VP4 (vanadium tetraphosphide) [C2/c] by r2SCAN => computed band gap 0.00 eV